DFT results

MnP-type WP(110), 5.6 Å film by HSE06 hybrid DFT → density of states within about 0.2 eV of the Fermi level 0.352 states/eV per atom
BaLa2SnO6(001) (P21/c), 8.7 Å film by HSE06 hybrid DFT → surface energy 1.13 J/m²
FeCoNiAl (F-43m), neutral antisite cobalt on the aluminum sublattice (Co_{Al}), 32-atom cell by rMS-RPBEl (remark: doubtful) → net spin moment of the cell 42.46 μB
Ti5TaRu6 (Immm), neutral antisite tantalum on the ruthenium sublattice (Ta_{Ru}) (next to 2 Ta and 6 Ti), 24-atom cell by DFT-LDA (remark: doubtful: the average over energy may be far from the value at the Fermi level itself, and can even change the other way) → density of states within about 0.4 eV of the Fermi level 0.386 states/eV per atom
Mg3ZnW4N8 (C2/m) by HSE06 hybrid DFT → theoretical band gap 1.40 eV
fct CoPt, cobalt-site cadmium (Cd_{Co}), 1 in 16 by GGA-PBEsol → lattice constant a 2.671 Å, lattice constant c 3.699 Å, mean distance from the doped site to its 12 nearest neighbours 2.733 Å, change in volume per atom 1.891 %
Ba4CaAg (P4/mmm) by HISS → theoretical band gap 0.00 eV
TiTa2Ge3Si3(001) (C2), 6.7 Å film by r2SCAN meta-GGA → work function 4.33 eV